- orthorhombic K₄OF₂ (space group Pbam): r²SCAN mean Bader effective charge QB of K 0.82 e, mean Bader effective charge QB of O -1.50 e, mean Bader effective charge QB of F -0.88 e
- monoclinic BaAg₈S₅ (space group P2₁/m): r²SCAN mean Bader effective charge QB of Ag 0.33 e, mean Bader effective charge QB of Ba 1.52 e, mean Bader effective charge QB of S -0.84 e
- tetragonal Ba₄AuGa (space group P4/mmm): r2SCAN+rVV10 mean Bader effective charge QB of Ba 0.81 e, mean Bader effective charge QB of Au -1.66 e, mean Bader effective charge QB of Ga -1.56 e
- olivine-type NaSmGeO₄: r²SCAN mean Bader effective charge QB of Na 0.88 e, mean Bader effective charge QB of Sm 2.26 e, mean Bader effective charge QB of Ge 2.40 e, mean Bader effective charge QB of O -1.39 e
- Na5AgAs2 (space group P63/mmc): r2SCAN+rVV10 mean Bader effective charge QB of Na 0.79 e, mean Bader effective charge QB of Ag -0.57 e, mean Bader effective charge QB of As -1.70 e
- Hf6InSn (space group P4/mmm): r²SCAN mean Bader effective charge QB of Hf 0.47 e, mean Bader effective charge QB of In -1.31 e, mean Bader effective charge QB of Sn -1.51 e
- NiPO4 (space group C2): r2SCAN+U mean Bader effective charge QB of Ni 1.52 e, mean Bader effective charge QB of P 3.87 e, mean Bader effective charge QB of O -1.35 e
- orthorhombic BaSr₃ (space group Pmmm): r²SCAN mean Bader effective charge QB of Ba 0.37 e, mean Bader effective charge QB of Sr -0.12 e
- monoclinic Mg₁₇PdAl₁₁ (space group Cm): r²SCAN mean Bader effective charge QB of Mg 1.39 e, mean Bader effective charge QB of Pd -3.67 e, mean Bader effective charge QB of Al -1.81 e
- orthorhombic cesium tetrabromogallate (CsGaBr₄) (space group Pnma): r2SCAN+rVV10 mean Bader effective charge QB of Cs 0.88 e, mean Bader effective charge QB of Ga 1.41 e, mean Bader effective charge QB of Br -0.57 e
- orthorhombic CaRuGa₄ (space group Pmma): r²SCAN mean Bader effective charge QB of Ca 1.36 e, mean Bader effective charge QB of Ru -1.04 e, mean Bader effective charge QB of Ga -0.08 e
- trigonal RbBaInBr₆ (space group P3̄1c): r2SCAN+rVV10 mean Bader effective charge QB of Rb 0.86 e, mean Bader effective charge QB of Ba 1.59 e, mean Bader effective charge QB of In 1.56 e, mean Bader effective charge QB of Br -0.67 e